At the DD-r2SCAN level, the Li–Mn complex (Liᵢ–Mn_Ga) in wurtzite GaN (lowest-energy configuration for each charge state) (remark: not checked against measurements) shows an E(1+/0) - E_VBM of 1.31 eV, a pressure coefficient of the energy separation from the VBM up to the (+1/0) level of 13 meV/GPa and a pressure coefficient of E_C − ε(+1/0) of 24 meV/GPa.
At the RPBE on rescaled r2SCAN geometries level, a free-standing 0.87 nm diameter [2-1-10] nanowire of Ti (P63/mmc) (10 atoms per repeat) (remark: functionals differ widely on its moments) shows a g(E_F), electronic density of states per atom at the Fermi level of 1.34 states/(eV atom).
According to r2SCAN+rVV10, aluminum and niobium co-doped o-HfO₂ (Pbcn), dopant contents 6.25% Al and 6.25% Nb of cation sites (epitaxially strained to the (001) plane of the polar phase at 0% biaxial strain, in its own lowest-energy orientation, single Hf₂₈Al₂Nb₂O₆₄ SQS) (remark: not checked against measurements) has a shortest axis of the pseudocubic unit cell of 4.979 Å, an intermediate edge length of the pseudocubic cell of 5.235 Å and a pseudocubic long-axis length of 5.569 Å.
According to DD-PBE0 on HSE06 geometries, the N–N complex (N_O–N_O) in rutile SnO₂ (charge 0, spin 1, about C2h symmetry, nucleus: Sn with 5 O at 2.04 to 2.08 Å and 1 N at 2.11 Å, 2.11 Å from the atom with the most spin, mean of 4 alike) (remark: the isotropic part lacks core polarization) has an isotropic ¹¹⁹Sn hyperfine coupling constant A_iso of 173 MHz and an anisotropic part (A∥ − a)/2 of the ¹¹⁹Sn hyperfine interaction of 4.91 MHz.
According to HISS, Fe on Ga's site with added H near the interface of SiO2 on the polar faces of GaN (distance from interface 1 3.2 Å, within GaN, (0001) Ga-face in contact with SiO₂) (remark: one site in one model; shallow levels aren't counted; its depth differs with its charge) has an energetically favoured charge state with E_F at the top of the GaN valence band of 1 e and a stable charge state for the Fermi level at the GaN conduction band minimum of -1 e.
According to LC-ωPBE-D3(BJ)/SMD//B3LYP-D4, the aqueous cleavage of the Si-N bond of Si(NH2)(OH)2-NHSiH3 (a cluster model of silicon nitride) by two HF (3 further explicit waters, etchant at 1 mol/L, its parts already together, associative path) (remark: this method missed its lab check) has a G(reactant complex) − G(separated reactants) at 25 °C of -11.7 kJ mol⁻¹, a ΔG‡(TS1) vs. separated reactants (Si–F formation + H transfer, 25 °C) of 9.6 kJ mol⁻¹, a ΔG(INT1, adduct) at 25 °C relative to separated reactants of -39.3 kJ mol⁻¹, a Gibbs free energy of TS2 (2 H transfers) relative to the separated reactants at 25 °C of -17.9 kJ mol⁻¹, a G_rel of intermediate 2 (adduct, 25 °C, reference: reactants at infinite separation) of -54.4 kJ mol⁻¹ and a free energy of the product complex with respect to the isolated reactants at 25 °C of -87.3 kJ mol⁻¹.
According to transition-state theory with Eckart tunneling on PW6B95-D3(BJ)//ωB97X-D3(BJ), the gas-phase oxygen transfer Rh(MeCp) + N2O → RhO(MeCp) + N2 (remark: the same calculation in ωB97M-V missed its lab check on rates; needs a change of spin, so may be far slower; overstated, as the saddle lies below the reactants; a far lower saddle may exist) has a decadic logarithm of the infinite-pressure rate coefficient in cm³ s⁻¹ molecule⁻¹ for the triplet route at 100 °C of -9.9, a decadic logarithm of the infinite-pressure rate coefficient in cm³ s⁻¹ molecule⁻¹ for the triplet route at 200 °C of -10.6, a decadic logarithm of the infinite-pressure rate coefficient in cm³ s⁻¹ molecule⁻¹ for the triplet route at 300 °C of -11.1 and a decadic logarithm of the infinite-pressure rate coefficient in cm³ s⁻¹ molecule⁻¹ for the triplet route at 400 °C of -11.4.
According to RPBE, S diffusion along the Σ13 (320)[001] symmetric tilt grain boundary in fcc Cu (remark: the same calculation in r2SCAN missed its lab check) has a segregation energy from the Cu lattice interior, most stable bulk site as reference (negative = stable segregation) of -0.74 eV.
According to PBEsol on rescaled r2SCAN geometries, cleavage along the (112̄0) plane of MoP (P6̄m2) (WC structure, interlayer spacing of 1.62 Å at the cut, mixed Mo/P termination on both faces) (remark: not checked against measurements; may be of another magnetic state; may depend on the slab's thickness) has a work of cleavage into two relaxed (1×1) surfaces of 5.53 J/m^2.
At the ωB97X-D3(BJ) level, the IrCl(CO)₃ + H₂O₂ → Ir(OOH)(CO)₃ + HCl protolysis transition state in the gas phase (on the singlet surface) shows a magnitude of the imaginary wavenumber of 56 cm⁻¹ and a sum of Hirshfeld atomic charges Σq over the fragment from reactant 1 of -0.03 e.
According to RPBE on r2SCAN geometries, Na diffusion via vacancies in Nb₄N₃ (I4/mmm) (Nb-substitutional, in a pair with V_Nb, rich limits at Δμ_i = 0 or zero vacancy formation energy, whichever is reached first, without other compounds) (remark: the same calculation in r2SCAN missed its lab check; diffusion in real samples may be far faster) has an E_a for diffusion, equilibrium c_v, Nb-rich of 4.75 eV and an E_a for diffusion, equilibrium c_v, N-rich of 3.38 eV.
According to a mean-field microkinetic model on r2SCAN+rVV10//rev-vdW-DF2 (worse than guessing on published processes), thermal ALD of Mo on Mo(110) from MoCp2Cl2, then HI, then H2 (doses: 10 Pa for 2 s then 100 Pa for 10 s then 100 Pa for 10 s, with 5 s purges) (remark: this model missed its lab check; the precursor already loosens a ligand as it lands; the model has no sink for the precursor's carbon, so any that stays limits growth; no growth of Mo, with solid C favoured; that may be false, as this functional puts deposition too far uphill) has a net growth per cycle (GPC) of Mo at 100 °C of 0.00 atoms/nm².
At the DFT-r2SCAN level, Cl at a vacancy trap on the Nb sublattice of NbB₂ (P6/mmm) (Cl coordination: 10 B + 2 Nb) (remark: the real crystal is probably full of vacancies, unlike this ideal one) shows a Bader charge on Cl of -0.55 e and a Cl Bader volume of 13.4 Å3.
According to r2SCAN + T-matrix and Boltzmann transport, a N dopant on an O site (N_O) in GaInZnO₄ (R3m) (ordered model, O site with 3 Ga and 1 Zn neighbors, q = -1, defect density 1e20 cm⁻³, without phonon-carrier scattering) (remark: this method missed its lab check on dopants that give free carriers; the defect's scattering is probably a little low; the real, disordered material conducts heat much less well) has an average inverse relaxation time for phonon-defect scattering at 1 THz of 0.076 ns⁻¹ and an average inverse relaxation time for phonon-defect scattering at 1.5 THz of 0.42 ns⁻¹.
At the HSE06 on r2SCAN geometries level, an O atom (bonded to 1 Ga and 3 Zn; 2.82 Å from the defect) at interstitial H (charge -1; as H on metal; nearest metals Zn at 1.6 Å, Zn at 1.7 Å, Zn at 2.7 Å, Zn at 2.9 Å and Zn at 3.0 Å) in Ga-Zn-O in the amorphous phase (Ga:Zn at. ratio 1:5) (remark: such values missed their lab check; a learned potential made the glass; usually not the lowest form at this charge; includes a lasting rearrangement of the glass) shows a NQCC C_Q for ¹⁷O of -2.88 MHz.
At the RPBE on r2SCAN geometries level, a Zr dopant on an Al site (Zr_Al) in AlMo₃ (Pm3̄n) (remark: not checked against measurements) shows a dissolution energy of Zr with elemental bulk Zr and Al as reference states of 1.91 eV.
According to r2SCAN ΔSCF on r2SCAN+rVV10 geometries, a surface Ti atom (bonded to 4 O and Cl, and to F of the adsorbate; 2.6 Å below the adsorbate-free surface's top heavy atom) beside reacted F2 (split into 2 × F (on Ti)) on chlorinated rutile TiO2(110), with 2.6 terminal Cl and 2.6 bridging Cl per nm² (coverage = 0.87/nm2) (remark: its lab check passed, but had no case like this; the substrate's Ti line converged slowly; other products may be lower; less sure, as electrons probably drifted into a level that the hole pulls down; less sure for a transition metal in a compound) has a Ti 2p3/2 binding energy shift relative to the substrate peak of 0.01 eV and a final-state term of ΔE_B(Ti 2p3/2) relative to the substrate peak of 0.11 eV.
At the HSE06 on r2SCAN geometries level, an O atom (bonded to 4 Ga; 2.42 Å from the defect) at interstitial H (charge -1; as a hydroxyl; nearest metals Ga at 2.3 Å, Ga at 2.5 Å, Ga at 2.7 Å, Ga at 2.8 Å and Ga at 3.0 Å) in a-Ga₂O₃ (remark: such values missed their lab check; a learned potential made the glass; metals trap two of the electrons; includes a lasting rearrangement of the glass) shows a NQCC C_Q for ¹⁷O of 1.96 MHz.
According to HSE06 ΔSCF on r2SCAN geometries, an O atom (neighbours Ga at 1.84 Å (which has 4 O), Ga at 1.92 Å (3 O), In at 2.11 Å (5 O); 2.52 Å from the defect) at an O vacancy holding one H (charge -1; as H on metal; the missing O was bonded to 1 In and 2 Ga; nearest metals Ga at 1.8 Å, In at 2.1 Å, Ga at 2.4 Å, In at 3.0 Å and Ga at 3.6 Å) in In-Ga-O in the amorphous phase (In:Ga at. ratio 1:2) (remark: not checked against measurements; a learned potential made the glass; it may ionize in a larger cell; metals trap two of the electrons, and in HSE06 such forms are almost never as stable as charge +1; without the cell's charged background, about 0.2 eV higher per unit of positive charge) has an O 1s core-level binding energy shift relative to the O average in the defect-free film of 0.56 eV.
At the binary-encounter-Bethe (BEB) theory on G0W0 levels//ωB97X-D3(BJ) level, gaseous Mo(iPr)Cl5 (name: pentachloro(isopropyl)molybdenum) (remark: not checked against measurements) shows a total electron ionization cross section at 70 eV of 31.9 Å², a total electron ionization cross section at 100 eV of 30.5 Å², a total electron ionization cross section at 200 eV of 23.6 Å², a total electron ionization cross section at 500 eV of 13.6 Å² and a total electron ionization cross section at 1000 eV of 8.14 Å².
According to r2SCAN+rVV10//rev-vdW-DF2, cyclo[CH(Si)CHCHCHCH] adsorbed on Ni/Si-terminated NiSi(010) (axes b < a < c) (remark: the same calculation in rev-vdW-DF2 missed its lab check) has a formation energy taking SiH₄(g), CH₄(g) and H₂(g) as reference states of 4.46 eV.
At the DFT-r2SCAN level, a Zn atom (bonded to 3 O and 1 H; to 4 O without the defect; 1.69 Å from the defect) at an O vacancy holding one H (charge +1; as H on metal; the missing O was bonded to 4 Zn; nearest metals Zn at 1.9 Å, Zn at 2.0 Å, Zn at 2.2 Å, Zn at 2.3 Å and Zn at 2.7 Å) in In-Zn-O in the amorphous phase (In:Zn at. ratio 1:5) (remark: not checked against measurements; a learned potential made the glass; without the cell's charged background, about 0.2 eV higher per unit of positive charge; with the core hole its sign may differ) shows a Zn 1s BE shift (initial state only) vs. mean Zn BE of the defect-free film of 0.59 eV and an initial-state ΔBE(Zn 1s) vs. the same atom without the defect of 0.76 eV.
According to ωB97M-V/SMD//B3LYP-D4 with no outer waters, the aqueous conversion of [Mn(C3H2O4)(OH)(H2O)3]⁻ (trigonal bipyramidal, sextet, ligand bound by 1 carboxyl O) to [Mn(C3H2O4)(OH)(H2O)]⁻ (tetrahedral, sextet, ligand bound by 2 carboxyl O) (balanced by liquid water; ligand, in any protonation state: malonate) (remark: not checked against measurements) has a standard Gibbs free energy change at 25 °C of -13.5 kJ mol⁻¹.
According to HSE06 on r2SCAN+rVV10 geometries, indium-doped GaN, hexagonal BN-like polymorph with planarity enforced, 16.7% cation-site doping (ε_xx = ε_yy = -1% referred to the wurtzite phase's (0001) plane, one SQS realization, Ga₄₀In₈N₄₈) (remark: not checked against measurements) has a valence band maximum relative to that of the wurtzite film, aligned at the anions of -0.14 eV and a bottom of the conduction band relative to that in the wurtzite film after aligning at the anion sites of 0.08 eV.